Computed values

compound	system	method	remark	photon energy at which the O K-edge absorption cross section first reaches 0.25 Mb [eV]	centroid energy of the O K-edge absorption spectrum between 528 and 548 eV [eV]	O K-edge XAS peak position (1st of 4 peaks) [eV]	position of the 2nd of 4 oxygen K-edge absorption peaks [eV]	O K-edge XANES peak position (peak 3 of 4) [eV]	energy of the 4th of 4 peaks in the oxygen K-edge X-ray absorption spectrum [eV]
a-InGaZnO$_4$ (cooling rate 270 K/ps)	O atom (neighbours Zn at 1.96 Å (which has 4 O), Zn at 1.98 Å (4 O), In at 2.05 Å (4 O); 2.93 Å from the defect) at an O vacancy (charge +2; the missing O was bonded to 1 In and 2 Zn; nearest metals Zn at 1.9 Å, Zn at 2.3 Å, In at 2.4 Å, Zn at 3.3 Å and In at 3.3 Å), 1 eV broadening applied, energy calibrant: measured ZnO peak	r2SCAN with half a core hole	such values missed their lab check; a learned potential made the glass	530.31	538.64	533.6	537.7	542.2	546.3